Calculated properties

(-111)-oriented monoclinic ZrO2 after surface hydroxylation (4.5 × 10¹⁴ OH/cm² in bridging sites), surface Zr atom (bonded to 6 O, and to O of the adsorbate; 1.3 Å below the adsorbate-free surface's top heavy atom) beside the adsorbed product of the step O-Hf(NEtMe)3* + H2O → O-Hf(NEtMe)2(OH)* + HNEtMe (earlier: Hf(NEtMe)4 binds at O-H and loses NEtMe as HNEtMe), coverage 0.75 per nm² by HSE06 ΔSCF on r2SCAN+rVV10 geometries (remark: its lab check passed, but had no case like this; the product may have lower forms; less sure, as electrons probably drifted into a level that the hole pulls down; less sure for a transition metal in a compound) => Zr 3d5/2 core-level shift with respect to the substrate line 0.34 eV